DFT results

zinc-blende GaP in F-43m, Ag on Ga's site, charge -2, atom: P with 3 Ga at 2.30 to 2.31 Å and 1 Ag at 2.43 Å, 2.4 Å from the defect
functional: HSE06 ΔSCF on r²SCAN geometries
remark: such values missed their lab check, which had only other elements; one k-point can split like atoms by about 0.3 eV
P 2p BE shift vs. pristine crystal: -1.17 eV